Computed values

[DFT-PBEsol] W monomer at a close-packed step on Ag(100) (remark: the adatom is metastable, as it's lower once it enters or rearranges the surface): E_step − E_terrace (adatom at the lower step edge) = -0.576 eV
[RPBE] isolated Cu adatom at an Ti-alloyed B-type step edge on Cu(111) (Ti in alternate edge sites) (remark: the slab's magnetism may be an artefact; the added element's arrangement is assumed): E_step − E_terrace (adatom at the lower step edge) = -0.632 eV
[r2SCAN+rVV10] a single W adatom at an A step (with a square microfacet) of Pt(111) (remark: the adatom is metastable, as it's lower once it enters or rearranges the surface; the slab's magnetism may be an artefact): E_step − E_terrace (adatom at the lower step edge) = -1.626 eV
[RPBE] a single Cu adatom at a B step (with a triangular microfacet) of fcc Co(111): E_step − E_terrace (adatom at the lower step edge) = -0.374 eV
[RPBE] isolated Rh adatom at an Sn-alloyed B-type step edge on Rh(111) (Sn in alternate edge sites) (remark: the adatom is metastable, as it's lower once it enters or rearranges the surface; the added element's arrangement is assumed): E_step − E_terrace (adatom at the lower step edge) = -0.750 eV
[RPBE] a single Ta adatom at a close-packed step of Mo(110): E_step − E_terrace (adatom at the lower step edge) = -0.791 eV
[RPBE] lone Ru adatom at an A step (square microfacet) of Ru(0001), with Cu at every third step-edge site (remark: the added element's arrangement is assumed): E_step − E_terrace (adatom at the lower step edge) = -0.884 eV
[r2SCAN+rVV10] single Ir adatom at an A-type step on Ir(111) with Ru in every other edge site (remark: the slab's magnetism may be an artefact; the added element's arrangement is assumed): E_step − E_terrace (adatom at the lower step edge) = -1.612 eV
[RPBE] Cu monomer at a close-packed step on Ta(110): E_step − E_terrace (adatom at the lower step edge) = -0.265 eV
[RPBE] Al monomer at a B step, the kind with triangular microfacets, on Al(111): E_step − E_terrace (adatom at the lower step edge) = -0.593 eV